[rSCAN] rhombohedral HfZn2GeO6 (space group R3), Ge-site Nb, 1 in 4: total magnetic moment per cell = 0.926 μ_B, largest single-site spin moment (m_max) = 0.760 μ_B
[LDA] cubic NiSiAs (space group F-43m), (110) surface, 3.9 Å film: E_vac − EF = 5.02 eV